{"compound": "Mn3Si", "space_group": "Pm-3n, cubic", "method": "PBEsol", "remark": "doubtful", "Debye characteristic temperature from elastic data [K]": 585.3}
{"compound": "Ag2UF6", "space_group": "P-62m", "method": "PBEsol", "Debye characteristic temperature from elastic data [K]": 163.8}